gas-phase ligand exchange Cu(Me-amd) + Al(CH3)3 → Cu(CH3) + Al(Me-amd)(CH3)2, Me-amd: N,N'-dimethylacetamidinate / ωB97M-V//ωB97X-D3(BJ) / transmission coefficient κ (Eckart tunneling, highest TS, 100 °C): 1 / transmission coefficient κ (Eckart tunneling, highest TS, 200 °C): 1 / transmission coefficient κ (Eckart tunneling, highest TS, 300 °C): 1 / transmission coefficient κ (Eckart tunneling, highest TS, 400 °C): 1
abstraction reaction SiHCl$_{3}$ + CH$_{3}$ → SiCl$_{3}$ + CH$_{4}$ in the gas phase / ωB97M-V//ωB97X-D3(BJ) / transmission coefficient κ (Eckart tunneling, highest TS, 100 °C): 1.8 / transmission coefficient κ (Eckart tunneling, highest TS, 200 °C): 1.5 / transmission coefficient κ (Eckart tunneling, highest TS, 300 °C): 1.3 / transmission coefficient κ (Eckart tunneling, highest TS, 400 °C): 1.2
gas-phase reaction HN(CH3)2 + Si(NH2)4 → NH3 + Si(NH2)3(N(CH3)2), second reactant: a molecular model of an amino group; surface modeled: silicon nitride / ωB97M-V//ωB97X-D3(BJ) / transmission coefficient κ (Eckart tunneling, highest TS, 100 °C): 3.5 / transmission coefficient κ (Eckart tunneling, highest TS, 200 °C): 2.1 / transmission coefficient κ (Eckart tunneling, highest TS, 300 °C): 1.6 / transmission coefficient κ (Eckart tunneling, highest TS, 400 °C): 1.4
gas-phase reaction Ru(dmbd)(CO)2 + Si(NH2)4 → RuH(NHSi(NH2)3)(dmbd)(CO)2, second reactant: a molecular model of an amino group; surface modeled: silicon nitride; dmbd: 2,3-dimethylbutadiene / ωB97M-V//ωB97X-D3(BJ) / transmission coefficient κ (Eckart tunneling, highest TS, 100 °C): 2.1 / transmission coefficient κ (Eckart tunneling, highest TS, 200 °C): 1.6 / transmission coefficient κ (Eckart tunneling, highest TS, 300 °C): 1.3 / transmission coefficient κ (Eckart tunneling, highest TS, 400 °C): 1.2